Calculations on orthorhombic Al4Ag5 (Immm) (+2.4% biaxial strain parallel to (010), zero out-of-plane strain) with PBEsol yield a density of states N(E) averaged over approximately EF ± 0.2 eV of 0.372 states/eV per atom, a total energy per atom referenced to zero strain of 11.08 meV per atom and an avg. in-plane stress (+ = tension) of 4.299 GPa.
Calculations on trigonal SnTaHfSe6 (P3m1) with HSE06+D3(BJ) yield a calculated E_gap of 0.0 eV.
Calculations on Rb3NiH6 (Fm-3m) with r2SCAN yield a Poisson's ratio νH in the Hill approximation of 0.295, a longitudinal sound speed in the polycrystalline material of 3.223 km s⁻¹, a transverse acoustic velocity vT in polycrystalline form of 1.738 km s⁻¹ and an elastic Debye temperature θD of 228.8 K.
With LDA, we obtain for triclinic MoTaTi2C3 (P-1) (ordered, space group P-1, 60% unlike pairs) (remark: doubtful: it includes the strain energy of another functional's geometry) an enthalpy of formation of -0.7 eV/atom.